First-principles data

Crystal & Symmetry & System & Theory & Remark & Result \\
\hline
Hf5CN4 & R-3m & -0.75% uniaxial strain along [1-100] & DFT-PBE & - & density of states within about 0.2 eV of the Fermi level 0.303 states/eV per atom; energy relative to the unstrained cell 0.798 meV/atom; uniaxial stress, positive in tension -2.824 GPa \\
AuGaS2 & C2/m & - & DFT (r2SCAN) & - & density of states within about 0.2 eV of the Fermi level 0.251 states/eV per atom; mean Fermi velocity 5.444 10⁵ m/s \\
GaSbTe3 & - & two-dimensional (2D) nanosheet & DFT-PBEsol & - & density of states within about 0.2 eV of the Fermi level 0.351 states/eV per atom \\
Mn4GaAlB4 & C2/m & +1.5% biaxial strain in the (010) plane & revPBE & - & density of states within about 0.2 eV of the Fermi level 0.542 states/eV per atom; spin polarisation near the Fermi level 24.43 %; largest spin moment on one atom 0.504 μB \\
MnCo2 & P-3m1 & - & DFT (LDA) & - & density of states within about 0.2 eV of the Fermi level 1.494 states/eV per atom; mean Fermi velocity 2.956 10⁵ m/s \\
Ni2AsCl & P4mm & - & DFT (LDA) & - & density of states within about 0.2 eV of the Fermi level 0.801 states/eV per atom; mean Fermi velocity 2.465 10⁵ m/s \\
WC-type NbN & - & at 5 GPa & DFT-PBEsol & - & density of states within about 0.2 eV of the Fermi level 0.117 states/eV per atom \\
ordered Sn0.125Si0.875 & P3m1 & - & rev-vdW-DF2 & - & density of states within about 0.2 eV of the Fermi level 0.086 states/eV per atom \\
BaTaO3 & Pm-3m & +1% biaxial strain in the (111) plane & DFT (LDA) & - & density of states within about 0.2 eV of the Fermi level 0.222 states/eV per atom; energy relative to the unstrained cell 2.380 meV/atom; mean in-plane stress, positive in tension 3.053 GPa \\
CaZn2Sb2 & P-3m1 & at 1 GPa & DFT-PBE & - & density of states within about 0.2 eV of the Fermi level 0.041 states/eV per atom \\
Ag5InSnSb & Pmm2 & +1.5% biaxial strain in the (001) plane & DFT-PBE & - & density of states within about 0.2 eV of the Fermi level 0.289 states/eV per atom \\
SrNbO2S & P4/mmm & - & rSCAN & - & density of states within about 0.2 eV of the Fermi level 0.256 states/eV per atom \\
Ni4AuCuSn2 & R-3m & -3.6% biaxial strain in the (10-10) plane, other dimensions held & DFT (r2SCAN) & - & density of states within about 0.2 eV of the Fermi level 0.458 states/eV per atom \\
Pd2GeSi2 & I4/mmm & - & DFT-PBE & - & density of states within about 0.2 eV of the Fermi level 0.308 states/eV per atom \\
WReS4 & P-6m2 & at 3 GPa & rev-vdW-DF2 & - & density of states within about 0.2 eV of the Fermi level 0.553 states/eV per atom; largest spin moment on one atom 0.000 μB \\
CsCl-type RhAl & - & - & DFT-PBEsol & - & density of states within about 0.2 eV of the Fermi level 0.268 states/eV per atom \\
PVO3 & P4mm & at 5 GPa & RPBE & - & density of states within about 0.2 eV of the Fermi level 0.376 states/eV per atom; spin polarisation near the Fermi level 52.59 %; largest spin moment on one atom 0.789 μB \\
Ti2Mo2CN & I-4m2 & +2.4% biaxial strain in the (100) plane & PW91 & - & density of states within about 0.2 eV of the Fermi level 0.798 states/eV per atom \\
NbHfSiGe & Pmmm & - & DFT-PBEsol & - & density of states within about 0.2 eV of the Fermi level 0.567 states/eV per atom; mean Fermi velocity 5.271 10⁵ m/s \\
α-SnO & P4/nmm & -2.25% biaxial strain in the (001) plane, other dimensions held & DFT (LDA) & - & density of states within about 0.2 eV of the Fermi level 0.066 states/eV per atom; energy relative to the unstrained cell 10.75 meV/atom; mean in-plane stress, positive in tension -4.515 GPa \\
TiNBr & Cmmm & at 6 GPa & DFT-PBE & - & density of states within about 0.2 eV of the Fermi level 0.264 states/eV per atom \\
ordered Ta0.5Nb0.5N & C2/m & -1.5% biaxial strain in the (001) plane & DFT (LDA) & - & density of states within about 0.2 eV of the Fermi level 0.186 states/eV per atom \\
CaZn2Cu3 & Cmmm & - & DFT-PBEsol & doubtful: the k-mesh, or the interpolation on it, may be too coarse & density of states within about 0.2 eV of the Fermi level 0.453 states/eV per atom \\
LuYZrTa & Pmm2 & - & DFT (r2SCAN) & - & density of states within about 0.2 eV of the Fermi level 0.962 states/eV per atom; mean Fermi velocity 2.617 10⁵ m/s \\
PdNi6 & Immm & +1.6% biaxial strain in the (010) plane, other dimensions held & revPBE & - & density of states within about 0.2 eV of the Fermi level 1.644 states/eV per atom; spin polarisation near the Fermi level -81.30 %; largest spin moment on one atom 0.701 μB \\
ordered Al0.5In0.5As & P-3m1 & at 3 GPa & DFT (r2SCAN) & - & density of states within about 0.2 eV of the Fermi level 0.440 states/eV per atom \\
rutile PdO2 & - & at 4 GPa & DFT-PBEsol & - & density of states within about 0.2 eV of the Fermi level 0.834 states/eV per atom \\
VN & P63/mmc & started as P63/mmc & DFT-PBE & - & density of states within about 0.2 eV of the Fermi level 0.388 states/eV per atom \\
AuGaAlSb3 & Imm2 & - & DFT-PBEsol & - & density of states within about 0.2 eV of the Fermi level 0.379 states/eV per atom \\
CrFePtNi & P4mm & on the lattice of MoFePtNi & DFT-PBEsol & - & density of states within about 0.2 eV of the Fermi level 1.060 states/eV per atom; mean Fermi velocity 2.582 10⁵ m/s; spin polarisation near the Fermi level -11.33 %; largest spin moment on one atom 2.876 μB \\
MoNi2Sn & Fm-3m & - & DFT-PBE & - & density of states within about 0.2 eV of the Fermi level 1.005 states/eV per atom; mean Fermi velocity 2.329 10⁵ m/s; spin polarisation near the Fermi level 37.07 %; largest spin moment on one atom 0.847 μB \\
Th2Sn & I4/mcm & - & DFT-PBEsol & - & density of states within about 0.2 eV of the Fermi level 0.818 states/eV per atom; shear modulus (Hill average) 37.59 GPa; Young's modulus (Hill average) 97.49 GPa; elastic constant C11 117.1 GPa; elastic constant C12 66.97 GPa; elastic constant C13 59.30 GPa \\